* orthorhombic B2RuY in No. 62, at the r2SCAN equilibrium geometry, lattice constants ordered b < a < c: PBEsol ballistic-limit conductance per cross-sectional area, current crossing the (111) plane 0.369 ×10¹⁵ S/m²
* Ni5Ga3 in Cmmm, with the a axis shorter than b: RPBE (remark: not checked against measurements) ballistic-limit conductance per cross-sectional area, current crossing the (111) plane 0.563 ×10¹⁵ S/m², direction-averaged specific Sharvin conductance 0.560 ×10¹⁵ S/m²
* cubic Ag2InSc in No. 225, after r2SCAN structural relaxation: r2SCAN + spin-orbit coupling ballistic-limit conductance per cross-sectional area, current crossing the (001) plane 0.464 ×10¹⁵ S/m², ballistic-limit conductance per cross-sectional area, current crossing the (110) plane 0.471 ×10¹⁵ S/m², ballistic-limit conductance per cross-sectional area, current crossing the (111) plane 0.504 ×10¹⁵ S/m²
* WRh3 in P63/mmc, r2SCAN structure: PBEsol ballistic-limit conductance per cross-sectional area, current crossing the (0001) plane 0.781 ×10¹⁵ S/m², ballistic-limit conductance per cross-sectional area, current crossing the (10-10) plane 0.647 ×10¹⁵ S/m², ballistic-limit conductance per cross-sectional area, current crossing the (11-20) plane 0.642 ×10¹⁵ S/m², ballistic-limit conductance per cross-sectional area, current crossing the (10-11) plane 0.796 ×10¹⁵ S/m²